Computed values

According to r²SCAN, Co5Pt6Cu intermetallic (Cmmm) has a spontaneous magnetization of 0.91 T and a spin polarization at the Fermi level of -56 %.
At the r²SCAN level, Ti2RuIr (Fm-3m) shows a spontaneous magnetization of 0.031 T and a spin polarization at the Fermi level of 24 %.
According to r²SCAN, silver nickel selenide (AgNi5Se8) (F-43m) has a spontaneous magnetization of 0.057 T and a spin polarization at the Fermi level of 68 %.
At the r²SCAN level, actinium magnesium niobium oxide (Ac2MgNbO6) (P2_1/c) shows a spontaneous magnetization of 0.087 T.
At the r²SCAN level, calcium protactinium plutonium nitride (Ca2PaPuN4) (P2/m) shows a spontaneous magnetization of 0.47 T and a spin polarization at the Fermi level of 91 %.
According to r²SCAN, hafnium ruthenium boride (Hf2RuB2) (P4/mbm) has a spontaneous magnetization of 0.015 T and a spin polarization at the Fermi level of 14 %.
According to r²SCAN, MnFe14Ir intermetallic (Cmmm) has a spontaneous magnetization of 2.52 T and a spin polarization at the Fermi level of -57 %.
At the r²SCAN level, Sc3VFe8 intermetallic (R3m) shows a spontaneous magnetization of 0.92 T and a spin polarization at the Fermi level of -39 %.
According to r²SCAN+rVV10, strontium copper chloride (Sr2Cu2Cl7) (C2/m) has a spontaneous magnetization of 0.037 T.
At the r²SCAN+rVV10 level, RbCuPuTeSe2 (P21/m) shows a spontaneous magnetization of 0.28 T and a spin polarization at the Fermi level of 86 %.
According to r²SCAN, VCo7 intermetallic (Fm-3m) has a spontaneous magnetization of 1.29 T and a spin polarization at the Fermi level of -76 %.
According to r²SCAN+U, barium copper iridium oxide (Ba4CuIr2O9) (P1) has a spontaneous magnetization of 0.047 T.
According to r²SCAN, yttrium iron silicide (Y2Fe5Si4) (Fmmm) has a spontaneous magnetization of 0.17 T and a spin polarization at the Fermi level of 10 %.
At the r²SCAN level, Y3Mg4 intermetallic (P6_3/m) shows a spontaneous magnetization of 0.018 T and a spin polarization at the Fermi level of 6 %.
At the r²SCAN level, KGd(SO4)2 (P-1) shows a spontaneous magnetization of 0.50 T.
According to r²SCAN, Ta2CrPt9 intermetallic (P4/mmm) has a spontaneous magnetization of 0.26 T and a spin polarization at the Fermi level of 51 %.
At the r²SCAN level, manganese zirconium titanium sulfide (MnZr2TiS6) (R3) shows a spontaneous magnetization of 0.17 T and a spin polarization at the Fermi level of -96 %.
At the r²SCAN level, rubidium sodium magnesium fluoride (Rb4NaMg3F12) (Im-3m) shows a spontaneous magnetization of 0.041 T and a spin polarization at the Fermi level of -99 %.
At the r²SCAN+rVV10 level, C6H18O6OsP3S6 (C2/c) shows a spontaneous magnetization of 0.025 T.
At the r²SCAN level, barium tantalum fluoride (BaTa2F11) (Ibam) shows a spontaneous magnetization of 0.049 T and a spin polarization at the Fermi level of 100 %.
According to r²SCAN, FePd6Au intermetallic (P4/mmm) has a spontaneous magnetization of 0.52 T and a spin polarization at the Fermi level of -58 %.
According to r²SCAN+rVV10, KTlPuBr6 (P-31c) has a spontaneous magnetization of 0.14 T.
At the r²SCAN level, sodium plutonium zirconium sulfide (Na3Pu2ZrS6) (C2/m) shows a spontaneous magnetization of 0.47 T and a spin polarization at the Fermi level of 100 %.
At the r²SCAN level, TiCoNi2 (Amm2) shows a spontaneous magnetization of 0.23 T and a spin polarization at the Fermi level of -74 %.